First-principles data

Co5Pt4 (space group I4/mmm) was studied in DFT-r2SCAN, where its largest atomic moment equals 2.17 μB, its magnetisation equals 1.15 T, its size of the spin polarisation at Fermi level equals 69 % and its lead of parallel spins over the best other order equals 96 meV per magnetic atom.
Within PBEsol+U, on the structure from r2SCAN+U, Ti3Mn4Ge2O18 (space group C2/m) is found to have an electronic permittivity of 7.22.